monoclinic KGdPdO3 in C2/m by r2SCAN and HSE06 => static dielectric constant κ 13.1